When Gd₂AuBi₄ [P4̄m2, No. 115] is calculated with SevenNet-0 (machine-learned potential) (remark: without LO-TO splitting), the highest Γ-point phonon frequency is 113 cm^-1.
When 2H-molybdenum(IV) telluride [P6₃/mmc, No. 194] (external pressure of 0.5 GPa) is calculated with LDA, the direction-averaged hole mass m_h (harmonic mean) is 1.299 m_0.
We ran HSE06 on Sc₂YN₃ [P3̄m1, No. 164] (remark: doubtful: the step to a band edge, which was taken from another method's bands, may not hold here) and found that its calculated minimum direct band gap is 1.793 eV.
When 8H-zinc monosulfide (external pressure of 6 GPa) is calculated with HSE06@PBE, the calculated minimum direct band gap is 3.771 eV. When ZnS (8H, P63mc) at ambient pressure is measured, the band gap is 3.83 eV.